cubic InPdF3 [Pm-3m] / PBEsol+DMFT / calculated band gap 2.52 eV
Sr2NiP [Amm2], on the lattice of Ca2NiP / HSE12s / calculated band gap 0.00 eV
monoclinic ordered Mg0.25Cd0.25Zn0.5Te0.25Se0.75 [Cm], sheared by +2.25% between the [010] and [001] axes / DD-r²SCANH / calculated band gap 2.62 eV
spinel CdAl2O4, sheared by +4.5% between the [110] and [001] axes / HSE / calculated band gap 4.26 eV
rhombohedral Pd3O8 [R-3], constrained to the Ni3O8 lattice / PBEsol+DMFT / calculated band gap 0.00 eV
Ir2AlGa [Fm-3m], on the lattice of Ir2ZnGa / HSE / calculated band gap 0.00 eV
rhombohedral Pb3SnO6 [R-3], pressurized to 3 GPa / PBEsol0 / calculated band gap 2.67 eV
cubic TiPdCuIn [F-43m] / r²SCAN+D3(BJ)-ATM+SOC / calculated band gap 0.00 eV
Ga3In2N4Sb [Cm] / HSE / calculated band gap 0.00 eV
monoclinic SbSBr [C2/m], pressurized to 8 GPa / DFT-LDA / calculated band gap 0.74 eV; vs measured: SbSBr (SbSI type, Pnma) at ambient pressure: band gap 2.22 eV
orthorhombic ordered Ba0.5Ca0.5Ga2O4 [Imm2] / HISS / calculated band gap 5.87 eV
monoclinic BiRhCl6 [C2], constrained to the BiRhBr6 lattice / HSE06+D3(BJ) / calculated band gap 2.83 eV